{"formula": "WO₂", "sg": "Fm-3m", "case": "under 5 GPa pressure", "xc": "r2SCAN", "density of electronic states g(E) within roughly 0.2 eV on either side of the Fermi level [states/eV per atom]": 1.503, "average Fermi velocity [10⁵ m/s]": 1.973}
{"formula": "Y2NiPtC", "sg": "P4/mmm", "xc": "optB86b-vdW", "density of electronic states g(E) within roughly 0.2 eV on either side of the Fermi level [states/eV per atom]": 0.465}
{"formula": "CaIr2BP", "sg": "I4mm", "xc": "r²SCAN+rVV10", "density of electronic states g(E) within roughly 0.2 eV on either side of the Fermi level [states/eV per atom]": 0.238}
{"formula": "VRuIrGa", "sg": "F-43m", "case": "under 3 GPa pressure", "xc": "PBEsol", "density of electronic states g(E) within roughly 0.2 eV on either side of the Fermi level [states/eV per atom]": 0.983, "average Fermi velocity [10⁵ m/s]": 1.646, "spin polarisation near the Fermi level [%]": 75.54, "maximum site-projected spin moment [μB]": 0.905}
{"formula": "CuMo₅", "sg": "Cmmm", "xc": "vdW-DF3-opt2", "density of electronic states g(E) within roughly 0.2 eV on either side of the Fermi level [states/eV per atom]": 1.093}
{"formula": "WPtAg", "sg": "P4/nmm", "xc": "HSE06", "density of electronic states g(E) within roughly 0.2 eV on either side of the Fermi level [states/eV per atom]": 0.328, "polycrystalline shear modulus in the Voigt-Reuss-Hill approximation [GPa]": 69.44, "E_VRH [GPa]": 185.7, "C11 [GPa]": 392.1, "C12 [GPa]": 103.6, "C13 [GPa]": 121.7}
{"formula": "Zr₃S₄Te₂", "sg": "P3m1", "xc": "vdW-DF3-opt2", "density of electronic states g(E) within roughly 0.2 eV on either side of the Fermi level [states/eV per atom]": 0.273}
{"formula": "MoAu₈", "sg": "I4/mmm", "xc": "vdW-DF-cx", "density of electronic states g(E) within roughly 0.2 eV on either side of the Fermi level [states/eV per atom]": 0.664, "spin polarisation near the Fermi level [%]": 3.75, "maximum site-projected spin moment [μB]": 2.059}
{"formula": "Y₃PdAg₂", "sg": "P-3m1", "case": "in the Y₃PdZn₂ lattice", "xc": "OFR2", "density of electronic states g(E) within roughly 0.2 eV on either side of the Fermi level [states/eV per atom]": 0.630}
{"formula": "CaAgAs", "sg": "I4/mmm", "case": "in the CaLiAs lattice", "xc": "LDA", "density of electronic states g(E) within roughly 0.2 eV on either side of the Fermi level [states/eV per atom]": 0.467}
{"formula": "MnNiP4", "sg": "P2/m", "xc": "PBEsol", "density of electronic states g(E) within roughly 0.2 eV on either side of the Fermi level [states/eV per atom]": 0.167, "polycrystalline shear modulus in the Voigt-Reuss-Hill approximation [GPa]": 133.5, "E_VRH [GPa]": 320.9, "Poisson's ratio (Hill)": 0.202, "vL (polycrystal) [km s⁻¹]": 8.335, "polycrystalline transverse sound velocity [km s⁻¹]": 5.095}
{"formula": "BaIrSiO6", "sg": "P312", "case": "-2% uniaxial strain along [11-20]", "xc": "PBEsol", "density of electronic states g(E) within roughly 0.2 eV on either side of the Fermi level [states/eV per atom]": 0.601, "spin polarisation near the Fermi level [%]": 25.88, "maximum site-projected spin moment [μB]": 0.537}
{"formula": "RuRh₃Ga₄", "sg": "P4/mmm", "xc": "revTPSS", "density of electronic states g(E) within roughly 0.2 eV on either side of the Fermi level [states/eV per atom]": 0.262}
{"formula": "ZrTiMo", "sg": "I4mm", "xc": "HSE06", "density of electronic states g(E) within roughly 0.2 eV on either side of the Fermi level [states/eV per atom]": 1.047, "average Fermi velocity [10⁵ m/s]": 2.956}
{"formula": "TaRh₂", "sg": "P6₃/mmc", "xc": "PBEsol", "density of electronic states g(E) within roughly 0.2 eV on either side of the Fermi level [states/eV per atom]": 0.867}
{"formula": "TaAuCuZn", "sg": "F-43m", "case": "in the HfAuCuZn lattice", "xc": "PBEsol", "density of electronic states g(E) within roughly 0.2 eV on either side of the Fermi level [states/eV per atom]": 0.465, "average Fermi velocity [10⁵ m/s]": 4.537, "ħω_p (directional average) [eV]": 4.518, "orientation-averaged ρλ product [10⁻¹⁶ Ω m²]": 12.79}
{"formula": "Ba2MgInZn2Ga4", "sg": "C222", "case": "-0.5% biaxial strain in the (001) plane", "xc": "r²SCAN+rVV10+SOC", "remark": "doubtful", "density of electronic states g(E) within roughly 0.2 eV on either side of the Fermi level [states/eV per atom]": 0.396}
{"formula": "Nb₂TaMo₂", "sg": "I4/mmm", "xc": "HSE06", "density of electronic states g(E) within roughly 0.2 eV on either side of the Fermi level [states/eV per atom]": 0.712}
{"formula": "D1a WNi₄", "case": "under uniaxial strain of +1% in the [100] direction", "xc": "PBEsol", "density of electronic states g(E) within roughly 0.2 eV on either side of the Fermi level [states/eV per atom]": 0.918, "strain energy per atom [meV/atom]": 0.662, "σ_uniaxial (tensile > 0) [GPa]": 2.008}
{"formula": "Pd4AuIn", "sg": "C2/m", "case": "at 9 GPa", "xc": "r²SCAN+SOC", "density of electronic states g(E) within roughly 0.2 eV on either side of the Fermi level [states/eV per atom]": 0.400}
{"formula": "Cu₄ZnAl", "sg": "C2/m", "case": "(100) biaxial strain, ε = +1.5%", "xc": "WC", "density of electronic states g(E) within roughly 0.2 eV on either side of the Fermi level [states/eV per atom]": 0.274}
{"formula": "VNbC₂", "sg": "R-3m", "xc": "HSE06", "density of electronic states g(E) within roughly 0.2 eV on either side of the Fermi level [states/eV per atom]": 0.322, "average Fermi velocity [10⁵ m/s]": 6.122}
{"formula": "HfPtPd₂", "sg": "P4/mmm", "xc": "HSE06", "density of electronic states g(E) within roughly 0.2 eV on either side of the Fermi level [states/eV per atom]": 0.099, "polycrystalline shear modulus in the Voigt-Reuss-Hill approximation [GPa]": 104.7, "E_VRH [GPa]": 269.4, "C11 [GPa]": 322.9, "C12 [GPa]": 169.4, "C13 [GPa]": 148.9}
{"formula": "hexagonal Co2Ge", "sg": "P63/mmc", "xc": "PBEsol", "density of electronic states g(E) within roughly 0.2 eV on either side of the Fermi level [states/eV per atom]": 1.053}